- formation of CrO(SiH₂ClO)Cl₃ from CrO₂Cl₂ and SiH₂Cl₂ via gas-phase addition: transition-state theory with Eckart tunneling on ωB97M-V//ωB97X-D3(BJ) (remark: not checked against measurements; part of the path wasn't followed, so the barrier may be higher; may be far slower at low pressure) log10 of the high-pressure-limit rate constant (cm³ molecule⁻¹ s⁻¹) at 100 °C -33.2, log10 of the high-pressure-limit rate constant (cm³ molecule⁻¹ s⁻¹) at 200 °C -29.3, log10 of the high-pressure-limit rate constant (cm³ molecule⁻¹ s⁻¹) at 300 °C -26.8, log10 of the high-pressure-limit rate constant (cm³ molecule⁻¹ s⁻¹) at 400 °C -25.0
- adsorbate-free Cu (111) facet, surface Cu atom (bonded to 9 Cu, and to N of the adsorbate; 0.1 Å above the adsorbate-free surface's top heavy atom; one of 4 alike) beside the adsorbed product of the step N2H4 → NH2* + NH2* (N2H4 dissociates at its N-N bond), θ = 1.14 nm⁻²: RPBE ΔSCF on r2SCAN+rVV10 geometries (remark: the product may have lower forms) BE(Cu 2p3/2) relative to the Fermi edge with single-line experimental calibration 932.52 eV, binding energy offset of the copper 2p3/2 photoemission peak from the substrate's own peak -0.29 eV
- reaction TaH3Cp2(g) + 2 SiH4(g) → TaSi2(s) + 2 CpH(g) + 9/2 H2(g): ωB97M-V with measured sublimation enthalpies and rev-vdW-DF2's formation energy of the solid (remark: this method missed its lab check) ΔH_rxn(298 K) -0.66 eV
- AlCl₃* + CuI* → AlCl₃I* + Cu* reaction on the θ phase of CuAl₂, (101) surface, Al/Cu-terminated: RPBE//rev-vdW-DF2 (remark: only an estimate, as no saddle converged; further bonds break past the saddle) activation barrier with respect to the separately adsorbed reactants 0.96 eV
- P adatom on Re(0001): RPBE (remark: the same calculation in r2SCAN+rVV10 missed its lab check on barriers) hopping diffusion barrier E_hop along the lowest-barrier direction 0.198 eV
- GaN(0001) with 75 % F coverage relative to top-layer Ga, reaction Ga* + F* + Si(CH3)3(OCH3)(g) → Ga(OCH3)* + SiF(CH3)3(g) at a top Ga atom (originally bonded to 3 N and 3 F), 1.40 nm² slab cell: rev-vdW-DF2//r2SCAN+rVV10 (remark: not checked against measurements; the polar slab has an unscreened field) energy of reaction for ligand uptake -0.84 eV
- YF3(010), ligand transfer F* + Sn(acac)2 → acac* + SnF(acac), which hands acac to a top Y atom (originally bonded to 8 F), 1.66 nm² cell: HSE06-D3(BJ)//r2SCAN+rVV10 (remark: not checked against measurements) relative energy of the most stable bound configuration found, referenced to the separated reactants -1.84 eV, reaction energy from the strongest-bound state located to the separated products 1.49 eV
- Al₃Ru₂ (I4/mmm, No. 139), vacancy-mediated migration of Bi, initial configuration Bi on Ru site plus V(Ru), ground-state pair has Bi shifted to the Al site: optB86b-vdW on r2SCAN geometries (remark: not checked against measurements; an upper bound; activation energies built on it missed their lab check) migration barrier within the (001) plane 3.37 eV, upper bound on the migration barrier for three-dimensional diffusion 6.97 eV, highest saddle-point energy for solute jumps, relative to the most stable solute–vacancy pair 1.92 eV
- wurtzite zinc oxide, Bi_Zn, charge state +1: PBEsol (partly with r2SCAN force constants) + T-matrix (remark: not checked against measurements; the defect's scattering is probably a little low; a charged defect's resonance can depend on the cell's size) lowest resonant phonon-scattering frequency, sharp or broad, from the scattering phase shifts 1.4 THz
- Na/In co-doped rocksalt ZnO with 25% Na and 25% In on the cation sites, fully relaxed, single Zn₂₄Na₁₂In₁₂O₄₈ SQS: GGA-PBEsol (remark: the same calculation in r2SCAN+rVV10 missed its lab check) ΔE vs. wurtzite (B4) -76.6 meV per formula unit
- single Ti atom adsorbed on clean ZrN(100): r2SCAN+rVV10 (remark: the program warned about an electronic state) nearest-neighbor N distance at the lowest-energy site 1.95 Å, adatom height at the lowest-energy site, relative to the outermost atom of the clean surface 1.88 Å, Bader charge at the lowest-energy site 0.14 e, magnitude of the Hirshfeld atomic spin population N↑ − N↓ of the adatom at the minimum-energy site 1.54 Bohr magnetons
- 2H-aluminum nitride, O_N–Ti_Al center, charge +1, spin 1/2, about Cs symmetry, nucleus: Ti with 3 N at 1.94 to 2.07 Å and 1 O at 2.10 Å, part of the defect and with the most spin: DD-PBE0 on HSE06 geometries (remark: transition-metal guests' couplings missed their lab check; the orbital term is left out, and may be large) ⁴⁷Ti anisotropic hyperfine coupling b (A∥ = a + 2b) 15.9 MHz
- HfO₂ (hafnium oxide) (Pca2₁, No. 29), La_Hf–Ta_Hf center, charge -1, spin 1/2, about C1 symmetry, nucleus: Ta with 7 O at 1.94 to 2.26 Å, part of the defect and with the most spin: PBEsol on HSE06 geometries (remark: the electron may be partly the host's own) atomic spin population (Voronoi partitioning) 0.559 electrons
- OCH₃-functionalized α-cristobalite SiO₂(101) (4.9 groups/nm²), surface C atom (bonded to 3 H, and to N of the adsorbate; 0.8 Å above the adsorbate-free surface's top heavy atom) beside reacted NH3 (split into CH5N (with CH3 from the slab, with no bond to the surface) and H (on O)), θ = 0.61 nm⁻²: PBEsol ΔSCF on r2SCAN+rVV10 geometries (remark: its lab check passed, but had no case like this; other products may be lower) C 1s BE (vs. E_vac of the adsorbate-free surface, one-point calibration to experiment) 290.78 eV
- TiB₂ (titanium diboride) (P6/mmm, No. 191), vacancy-mediated migration of vanadium, replacing titanium, with a titanium-site vacancy as its partner: PBEsol on r2SCAN geometries (remark: not checked against measurements; activation energies built on it missed their lab check) migration barrier within the (001) plane 6.38 eV, upper bound on the migration barrier for three-dimensional diffusion 8.89 eV, highest saddle-point energy for solute jumps, relative to the most stable solute–vacancy pair 6.38 eV
- hydroxylated α-Al₂O₃(0001) slab carrying 15.3 bridging OH groups per square nanometre, reaction O-H* + O-AlH2(NEtMe2)* → (O)2AlH(NEtMe2)* + H2 (later ligand exchange; following O-H* + AlH3(NEtMe2) → O-AlH2(NEtMe2)* + H2; the grafted Al is bonded to one O and one OH of the surface), A_cell = 1.37 nm²: rev-vdW-DF2//r2SCAN+rVV10 (remark: not checked against measurements; the product probably has a lower form) reaction energy ΔE with the products at infinite separation -0.36 eV, surface reaction energy before desorption of the gaseous product -0.46 eV, energy required to desorb the gaseous product 0.09 eV
- RhAl (rhodium aluminide) (Pm3̄m, No. 221), shear plane (110), shear direction [001], remaining stresses zero: GGA-PBEsol (remark: not checked against measurements; in r2SCAN an instability sets in before the peak) engineering shear strain at peak shear stress 28 %
- reaction of the OH⁻ anion with GaCl₂(H₂O)–SbH₂ (model compound for GaSb) that cleaves the Ga–Sb linkage in water, reactants plus 3 explicit H2O, etchant conc. 1 M, hydrolysis route: r2SCAN-D4/SMD//B3LYP-D4 (remark: this method missed its lab check; the metal has fewer neighbors than in many solids, so may react far more easily than its film; the metal may hold too few waters; ωB97M-V's barriers on metals are below measured ones) effective activation Gibbs energy at 25 °C (maximum rise above the lowest preceding minimum, reactants included) 94.2 kJ mol⁻¹, decadic logarithm of the Eyring–Polanyi rate per bond in s⁻¹ at 25 °C with etchant at 1 mol dm⁻³ -3.7
- amorphous InZnO_x (In/Zn = 2/1), In atom (neighbours O at 2.11, 2.20, 2.20 and 2.23 Å; H at 1.80 Å; nearest metal In at 3.14 Å; 1.8 Å from the defect) at an O vacancy holding one H (charge +1; as H on metal; the missing O was bonded to 3 In and 1 Zn; nearest metals In at 2.3 Å, In at 2.4 Å, In at 2.4 Å, Zn at 2.7 Å and In at 2.9 Å): LAK on r2SCAN geometries (remark: such values missed their lab check, which had only other elements; a learned potential made the glass; the structure isn't a minimum in HSE06; includes a lasting rearrangement of the glass) ¹¹⁵In quadrupolar coupling constant C_Q -233 MHz, electric field gradient asymmetry parameter 0.30
- diamond cubic silicon, Au_Si–Ga_Si center, charge +1, spin 1/2, about Cs symmetry, nucleus: Si with 3 Si at 2.33 to 2.37 Å and 1 Au at 2.44 Å, 4.09 Å from the atom with the most spin, mean of 2 alike: HSE atomic spin population (Voronoi partitioning) 0.077 electrons, s-orbital spin population in the atom's PAW sphere 0.003 electrons, p-orbital spin population in the atom's PAW sphere 0.026 electrons, integrated d spin density inside the atomic PAW sphere 0.003 electrons
- adsorbate-free Ta (110) facet, Si atom (bonded to 3 C and Cl) of intact adsorbed SiMe3Cl, θ = 0.81 nm⁻²: r2SCAN+rVV10 (remark: at best metastable, as a reacted form is lower) min. Si-C bond distance 1.84 Å, longest Si-C bond distance 1.85 Å, Si-Cl bond distance 2.25 Å, z − z(top heavy atom of the adsorbate-free surface) 4.0 Å
- amorphous InGaO_x (In/Ga = 1/5), O atom (bonded to 3 Ga; 3.10 Å from the defect) at interstitial H (charge -1; as a hydroxyl; nearest metals Ga at 2.5 Å, Ga at 2.5 Å, Ga at 2.6 Å, Ga at 2.6 Å and Ga at 2.9 Å): r²SCAN (remark: not checked against measurements; a learned potential made the glass; metals trap two of the electrons, and in HSE06 such forms are almost never as stable as charge +1; includes a lasting rearrangement of the glass; without the cell's charged background, about 0.2 eV higher per unit of positive charge; with the core hole its sign may differ) initial-state O 1s core-level binding energy shift relative to the O average in the defect-free film 0.39 eV, ΔEB(O 1s, initial state) with respect to the same site in the defect-free cell 0.02 eV
- zinc-blende indium phosphide (F4̄3m, No. 216), Ru_In, charge +1, atom: P with 1 Ru at 2.27 Å and 3 In at 2.63 Å, 2.3 Å from the defect: r2SCAN ΔSCF (remark: such values missed their lab check, which had only other elements; one k-point can split like atoms by about 0.3 eV) P 2p XPS chemical shift relative to the defect-free host 0.58 eV, initial-state contribution to the P 2p core-level shift relative to the perfect crystal 0.70 eV, ΔEB(P 2p) due to final-state effects (vs. the pristine host) -0.12 eV
- β-silicon nitride (P6₃/m, No. 176), Ag_Si, spin-3/2 center with charge 0, near-Cs symmetry: HSE sum of Ag atomic spin populations 0.72 electrons, sum of N atomic spin populations 2.21 electrons, sum of Si atomic spin populations 0.07 electrons